DFT results

formula & space group & system & method & remark & result \\
\hline
NbPtSe₂Te₂ & P3̄m1, No. 164 & - & HSE & - & DOS within ~0.2 eV of EF 0.333 states/eV per atom \\
Co₇Mn & Fm3̄m, No. 225 & at 3 GPa & r²SCAN & - & DOS within ~0.2 eV of EF 0.614 states/eV per atom; degree of spin polarisation around EF -57.43 %; largest local magnetic moment (spin contribution) 3.359 μ_B \\
Al₂FeIr₂MnTi₂ & P4̄m2, No. 115 & - & HSE12 & doubtful: the cell isn't fully relaxed & DOS within ~0.2 eV of EF 0.257 states/eV per atom; degree of spin polarisation around EF 20.72 %; largest local magnetic moment (spin contribution) 4.229 μ_B \\
CaAgSe2 & P4/mmm & - & HSE & - & DOS within ~0.2 eV of EF 0.275 states/eV per atom; Fermi velocity averaged over the Fermi surface 8.775 10⁵ m/s \\
CaGaPbPt₂ & P4/nmm, No. 129 & -2.4% biaxial strain in the (001) plane, other dimensions held & optB88-vdW & - & DOS within ~0.2 eV of EF 0.470 states/eV per atom \\
Cu7Ag & P-6m2 & -0.75% biaxial strain in the (10-10) plane & r²SCAN & - & DOS within ~0.2 eV of EF 0.323 states/eV per atom; strain energy 0.851 meV/atom; average in-plane stress (σxx + σyy)/2 (tensile > 0) -1.435 GPa \\
MnNi₄Sc & F4̄3m, No. 216 & - & GGA-PBEsol & - & DOS within ~0.2 eV of EF 0.859 states/eV per atom; degree of spin polarisation around EF -44.09 %; largest local magnetic moment (spin contribution) 3.693 μ_B \\
ordered Ge₂Se₂.₅S₀.₅ & C2/m, No. 12 & - & DFT-LDA & - & DOS within ~0.2 eV of EF 0.327 states/eV per atom \\
Cu₂Ni₅Sn & I4/mmm, No. 139 & - & r²SCAN & - & DOS within ~0.2 eV of EF 0.898 states/eV per atom \\
ordered Mo₀.₅W₀.₅S₃ & P4mm, No. 99 & - & AM05 & - & DOS within ~0.2 eV of EF 0.260 states/eV per atom \\
Mn5CuGe2 & Amm2 & -1% uniaxial strain along [010] & r²SCAN & - & DOS within ~0.2 eV of EF 0.736 states/eV per atom; degree of spin polarisation around EF -41.25 %; largest local magnetic moment (spin contribution) 3.682 μ_B; strain energy 7.941 meV/atom; uniaxial stress (tension positive) -4.779 GPa \\
Ge₃Pd₂Pt₄ & Amm2, No. 38 & +2% uniaxial strain along [010], other dimensions held & r2SCAN+rVV10 & - & DOS within ~0.2 eV of EF 0.225 states/eV per atom \\
Ag₄La₅Sn & P4/mmm, No. 123 & on the lattice of La5Ag4Al & AM05 & - & DOS within ~0.2 eV of EF 1.108 states/eV per atom \\
TiTa5Ge3 & R3 & +0.8% biaxial strain in the (0001) plane & r2SCAN+SOC & - & DOS within ~0.2 eV of EF 0.424 states/eV per atom \\
AgNiY & Pmma, No. 51 & - & WC & - & DOS within ~0.2 eV of EF 0.753 states/eV per atom \\
InNSc₂Y & P4/mmm, No. 123 & +1.5% biaxial strain in the (100) plane & DFT-LDA & - & DOS within ~0.2 eV of EF 0.497 states/eV per atom \\
Sc5SiTe4 & I4/m & +1.5% biaxial strain in the (001) plane & DFT-LDA & - & DOS within ~0.2 eV of EF 0.639 states/eV per atom \\
Ag₂AlAu & P4/mmm, No. 123 & - & r²SCAN & - & DOS within ~0.2 eV of EF 0.301 states/eV per atom; Fermi velocity averaged over the Fermi surface 9.367 10⁵ m/s; G_VRH 30.65 GPa; Hill-averaged Young's modulus 84.60 GPa; elastic constant C11 178.0 GPa; elastic constant C12 78.37 GPa \\
AgRh₇ & Fm3̄m, No. 225 & - & BEEF-vdW & - & DOS within ~0.2 eV of EF 1.701 states/eV per atom \\
Co₄TaZr₃ & Pmmm, No. 47 & - & SCAN & - & DOS within ~0.2 eV of EF 0.640 states/eV per atom; degree of spin polarisation around EF 54.98 %; largest local magnetic moment (spin contribution) 1.532 μ_B \\
BaCo₂Si & Pmmn, No. 59 & - & BLYP & - & DOS within ~0.2 eV of EF 1.119 states/eV per atom; degree of spin polarisation around EF -40.49 %; largest local magnetic moment (spin contribution) 1.167 μ_B \\
Ba₂RhSe₆Sr & Fm3̄m, No. 225 & - & PBEsol+SOC & - & DOS within ~0.2 eV of EF 1.237 states/eV per atom; largest local magnetic moment (spin contribution) 0.046 μ_B \\
AlMo₂N & P6₃/mmc, No. 194 & -1% biaxial strain in the (11-20) plane & r2SCAN+rVV10 & - & DOS within ~0.2 eV of EF 0.631 states/eV per atom \\
CoNi₄Pt₃ & C2/m, No. 12 & - & HSE & - & DOS within ~0.2 eV of EF 0.336 states/eV per atom; degree of spin polarisation around EF -27.70 %; largest local magnetic moment (spin contribution) 2.238 μ_B \\
Fe₃Zn & Fm3̄m, No. 225 & - & vdW-DF-cx & - & DOS within ~0.2 eV of EF 1.022 states/eV per atom; Fermi velocity averaged over the Fermi surface 2.082 10⁵ m/s; degree of spin polarisation around EF -58.92 %; largest local magnetic moment (spin contribution) 2.311 μ_B \\
C₄HfMoTi₂ & C2/m, No. 12 & +1.5% biaxial strain in the (001) plane & r2SCAN+D3(BJ)-ATM+SOC & - & DOS within ~0.2 eV of EF 0.325 states/eV per atom \\
CdO (cadmium(II) oxide) & Fm3̄m, No. 225 & - & v2-sregTM & - & DOS within ~0.2 eV of EF 0.208 states/eV per atom; Fermi velocity averaged over the Fermi surface 2.156 10⁵ m/s \\
Co₃Pd & Pmmn, No. 59 & - & HSE & - & DOS within ~0.2 eV of EF 0.334 states/eV per atom; degree of spin polarisation around EF -40.46 %; largest local magnetic moment (spin contribution) 2.279 μ_B \\
Pt₃S₂Se₂Te₂ & P3m1, No. 156 & - & r2SCAN+rVV10 & doubtful: the k-mesh, or the interpolation on it, may be too coarse & DOS within ~0.2 eV of EF 0.208 states/eV per atom \\
B₂Mo₂Ta & P4/mbm, No. 127 & - & WC & - & DOS within ~0.2 eV of EF 0.491 states/eV per atom \\
AlAs₂Ga₃N₂ & Pm, No. 6 & +1% biaxial strain in the (001) plane & MS0 & - & DOS within ~0.2 eV of EF 0.021 states/eV per atom \\
FePdPt₂ & Imm2, No. 44 & on the lattice of Pt2FeCo & r²SCAN & - & DOS within ~0.2 eV of EF 0.735 states/eV per atom; Fermi velocity averaged over the Fermi surface 4.071 10⁵ m/s; degree of spin polarisation around EF -40.63 %; largest local magnetic moment (spin contribution) 3.303 μ_B \\